DFT results

| Formula | Space group | Case | Functional | Remark | Result |
|---|---|---|---|---|---|
| α-quartz SiO2(10-10) with a vicinal silanol density of 7.6 nm⁻² | - | etch step (*O)3SiF + HF(g) + HF(g) → (*O)2SiF2 + *OH + HF(g) (HF breaking the Si-O back bond, with a second HF as the proton's relay), A_cell = 1.31 nm² | HSE06-D3(BJ)//r²SCAN+rVV10 | not checked against measurements; a better way to the gas may need less; the reference surface relaxed to a lower form | E_des of the gaseous product 0.24 eV |
| amorphous ternary oxide containing indium and zinc in a mole ratio of 1 to 1 | - | Zn atom (bonded to 5 O at 2.00 to 2.17 Å), pristine structure from quench run 6 | LAK on r²SCAN geometries | such values missed their lab check; a learned potential made the glass; the sign means little, as η is near 1 | ⁶⁷Zn NQCC (C_Q) -17.0 MHz |
| Ag segregated at the Σ7 (321)[-111] symmetric tilt grain boundary in fcc Ir | - | Ir substitutional site, 2.5 Å off the boundary plane, 1 solute/0.83 nm² | r2SCAN | this method missed its lab check | energy change on moving the solute from a substitutional site in bulk Ir to the segregation site -0.17 eV |
| amorphous In-Zn oxide (In:Zn = 1:2) | - | O atom (of a hydroxyl; neighbours Zn at 2.03 Å (which has 5 O), Zn at 2.05 Å (4 O), In at 2.26 Å (6 O); H at 0.969 Å; 0.97 Å from the defect) at interstitial H (charge +1; as a hydroxyl; nearest metals Zn at 2.4 Å, Zn at 2.4 Å, Zn at 2.5 Å, Zn at 2.6 Å and In at 2.8 Å) | HSE06 ΔSCF on r²SCAN geometries | a learned potential made the glass; without the cell's charged background, about 0.2 eV higher per unit of positive charge | E_B(O 1s) − ⟨E_B(O 1s, defect-free film)⟩ 2.01 eV |
| low-density amorphous structure of InGaZnO4 at 5.24 grams per cubic centimetre | - | O atom (bonded to 1 In, 2 Ga and 1 Zn; 3.77 Å from the defect) at interstitial H (charge -1; as a hydroxyl; nearest metals Zn at 2.6 Å, In at 2.7 Å, Ga at 3.4 Å, Ga at 3.5 Å and Zn at 3.6 Å) | r2SCAN | not checked against measurements; a learned potential made the glass; metals trap two of the electrons, and in HSE06 such forms are almost never as stable as charge +1; includes a lasting rearrangement of the glass; without the cell's charged background, about 0.2 eV higher per unit of positive charge; with the core hole its sign may differ | initial-state contribution to the O 1s binding energy shift from the average over O atoms in the defect-free film 0.94 eV; O 1s BE shift (initial state only, same atom, defective minus pristine) 0.07 eV |
| Mg,Mo-codoped polar orthorhombic ZrO2 (Pca2₁) with 6.25% Mg and 6.25% Mo on the cation sites | - | stress-free, single Zr28Mg2Mo2O64 special quasirandom structure, collective polarization reversal through the nonpolar tetragonal intermediate | r²SCAN+rVV10 | - | average displacement of the anions with respect to the cations 0.553 Å; Z* of an anion averaged over its travel -2.00 e |
| ligand-exchange pathway from RuF5 + SiCl4 to RuClF4 + SiCl3F in the gas phase | - | - | ωB97M-V//ωB97X-D3(BJ) | not checked against measurements | H(TS) − H(separated reactants) at 298 K on the quartet path -34.5 kJ mol⁻¹ |
| Ag_2 on bare Si(100)-p(2×2) with tilted (buckled) dimers | - | most stable cluster geometry obtained, surface reaction not included | PBEsol | the same calculation in r2SCAN+rVV10 missed its lab check; may include a change of the surface itself | energy gain per atom on clustering of isolated adatoms (positive if clustering is favourable) 0.03 eV; detachment energy of one atom to an isolated adatom 0.06 eV |
| zinc-blende GaP | F-43m | Ru on Ga's site, charge -1, spin 1, about C3v symmetry, nucleus: Ga with 4 P at 2.37 to 2.38 Å, 3.73 Å from the atom with the most spin, mean of 3 alike | DD-PBE0 on HSE06 geometries | the ground state is unsure; the isotropic part lacks core polarization | isotropic hf interaction constant a of ⁶⁹Ga -11.5 MHz; axial hyperfine coupling constant b of ⁶⁹Ga (with A∥ = a + 2b) -0.65 MHz |
| gas-phase dissociation MgCp(SiH3) → Mg(SiH3) + Cp | - | - | r²SCAN-D4//ωB97X-D3(BJ) | not checked against measurements | energy required to break the bond at T = 0 K 3.50 eV |
| AlN | P63mc | interstitial N at the threading screw (c-type) dislocation, Burgers vector [0001], line along [0001], lowest core structure found, one defect per 10.0 Å of line | dielectric-dependent r²SCAN hybrid on r²SCAN geometries | the same calculation in r2SCAN missed its lab check in Si | dislocation binding energy of the defect with charge -1, positive if attractive 5.05 eV |
| MgO (magnesia) | - | oxygen-site boron (B_{O}), defect conc. 1E20/cm³, zero charge, 3 unpaired e⁻ | HSE06 (partly with r²SCAN force constants) + T-matrix and Boltzmann transport | the same calculation in r2SCAN missed its lab check; leaves out scattering by the defect's spin or reorientation | defect contribution to the mean phonon scattering rate at 2 THz 0.078 ns⁻¹; defect contribution to the mean phonon scattering rate at 3 THz 0.49 ns⁻¹; defect contribution to the mean phonon scattering rate at 4 THz 2.0 ns⁻¹; defect contribution to the mean phonon scattering rate at 6 THz 18 ns⁻¹; defect contribution to the mean phonon scattering rate at 8 THz 140 ns⁻¹; defect contribution to the mean phonon scattering rate at 12 THz 140 ns⁻¹ |
| cubic S3 Se1 Zn4 | No. 215 | zinc-site iridium (Ir_{Zn}), ordered alloy | r2SCAN | the spin is unsure | m_loc(Ir), q = -1, PAW-sphere projection 1.22 μ_B; m_loc(Ir), q = -2, PAW-sphere projection 0.66 μ_B |
| bond scission in adsorbed CH3I yielding CH3* + I* on the Ni/Si termination of NiSi(010) (Miller indices for b < a < c) | - | - | harmonic transition-state theory on optB88-vdW//rev-vdW-DF2 | the same calculation in rev-vdW-DF2 missed its lab check on barriers | log10 of the forward rate constant in s⁻¹ at 200 °C 5.1; log10 of the forward rate constant in s⁻¹ at 300 °C 6.3; log10 of the forward rate constant in s⁻¹ at 400 °C 7.2; 300 °C reverse rate constant per site at unit coverages, log10(k/s⁻¹) -8.5; log10 of the reaction probability per gas-surface collision at 300 °C -3.1 |
| zircon-type hafnium orthosilicate | - | interstitial molybdenum diffusion, path: the lowest for long-range travel along one line, charge +2 | HSE06 | the supercell may bias an open shell's anisotropy; not checked against measurements | rate of change of the diffusion barrier with equibiaxial tensile strain in the (001) plane -146 meV/%; smallest signed change in migration barrier per unit tensile strain over all orientations, uniaxial stress along [100] -81 meV/%; maximum strain derivative of the migration barrier over orientations, uniaxial stress along [100] (tensile strain positive) -58 meV/% |
| reaction AlFI* → AlF* + I* on Al-terminated D023-ZrAl3(110) | - | - | harmonic transition-state theory on r²SCAN+rVV10//rev-vdW-DF2 | the same calculation in rev-vdW-DF2 missed its lab check on barriers | log10 of the forward rate constant in s⁻¹ at 200 °C 11.1; log10 of the forward rate constant in s⁻¹ at 300 °C 11.4; log10 of the forward rate constant in s⁻¹ at 400 °C 11.6; 300 °C reverse rate constant per site at unit coverages, log10(k/s⁻¹) 11.0 |
| a Si dangling bond (backed by three C) with added O near the interface of nitrided SiO2 on the polar faces of 4H-SiC | - | 0.7 Å into the 4H-SiC from interface 1, the Si face, (0001), of 4H-SiC against nitrided SiO2 | r2SCAN | one site in one model; the site was built around H, so may be tight; a lower structure may be missing; not checked against measurements | E_b(O) at constant q = 0 (vs. free O atom, E_b > 0 means bound) 5.08 eV |
| Au | Fm-3m | Li on Au's site | RPBE on r²SCAN geometries | not checked against measurements | heat of solution of Li from bulk lithium -1.41 eV |
| gas-phase protonolysis (CH3C5H4)Pt(CH3)3 + PH3 → Pt(CH3)3(PH2) + CH3C5H5 | - | MeCpH: 1-methylcyclopentadiene | ωB97M-V//ωB97X-D3(BJ) | this method missed its lab check on activation energies; the saddle lies below the separated products | 298 K activation enthalpy for the singlet channel measured from the separated-reactant asymptote 99.2 kJ mol⁻¹ |
| ZnO(10-10) (wurtzite, clean surface) | - | Cl atom (in BCl2; bonded to B) of reacted BCl3 (split into BCl2 (on O and Zn) and Cl (on Zn)), θ = 0.75 nm⁻² | r²SCAN ΔSCF on r²SCAN+rVV10 geometries | not checked against measurements; other products may be lower | Cl 2p3/2 core-level shift (CLS) from the line of Cl bound to B in gas-phase BCl3 -1.22 eV; initial-state term of ΔE_B(Cl 2p3/2) relative to Cl attached to B in BCl3 gas 0.11 eV; Cl 2p3/2 core-level shift minus its initial-state part, relative to Cl bonded to B in gas-phase BCl3 -1.33 eV |
| a-InGaZnO (In:Ga:Zn = 1:1:4) | - | random O atom, free of defects | r²SCAN with a full core hole | such values missed their lab check; a learned potential made the glass | O K-edge XAS centroid (528–548 eV, 1 eV broadening, calibrated to the measured ZnO peak, averaged over 48 sites) 538.57 eV; normalized first moment of the O K-edge XAS over 528–548 eV (1 eV broadening, energy axis aligned to the experimental ZnO peak, lowest of 48 sites) 537.55 eV; center of gravity of the O K-edge absorption spectrum between 528 and 548 eV (broadened by 1 eV, calibrated against the measured peak of ZnO, highest of 48 sites) 539.01 eV; 1σ(E_centroid) for O K-edge XAS over 48 sites 0.27 eV; center of gravity of the O K-edge absorption between 528 and 548 eV, averaged over the 3 sites with 2 Ga and 1 Zn nearest neighbors (1 eV broadening, calibrated against the experimental ZnO peak) 538.51 eV |
| dissociation of adsorbed IrF6 into adsorbed IrF5 and F on CH3CH(CH2)CH3-precovered Al/Ir-terminated IrAl(110) (2.9 CH3CH(CH2)CH3/nm²) | - | slab cell with a surface area of 1.02 nm² | r²SCAN+rVV10//rev-vdW-DF2 | the same calculation in rev-vdW-DF2 missed its lab check on clean surfaces' barriers; the clean surface's value is doubtful | coverage-induced shift of the transition-state energy from its clean-surface value, both relative to the gas phase -1.11 eV |
| the reaction Ti(N(CH3)2)2Cl2* → Ti(N(CH3)2)2Cl* + Cl* on Al-terminated γ-TiAl(110) precovered with 7.3 CH3 per nm² | - | 1.37 nm² cell | RPBE//rev-vdW-DF2 | the surface itself rearranges; the layer rearranges into a lower form than its reference; an adsorbed state may be short-lived; the barrier may be far too high, as the path may not begin at the reactant's lowest pose; counts from the reactant's rearranged layer; the reactant is unbound in this method, so this means little | E_a from the adsorbed reactant 1.43 eV |
| amorphous ternary oxide containing indium and gallium in a mole ratio of 1 to 2 | - | O atom (neighbours Ga at 1.83 Å (which has 5 O), Ga at 1.86 Å (5 O), In at 2.17 Å (6 O)), undefected host, quenched structure no. 6, broadening width 1 eV, energies corrected to reproduce the experimental peak in ZnO | r²SCAN with a full core hole | not checked against measurements; a learned potential made the glass | X-ray absorption cross-section σ at O K-edge peak 1 of 2 0.92 Mb; O K-edge absorption cross section at the 2nd of 2 peaks 1.02 Mb |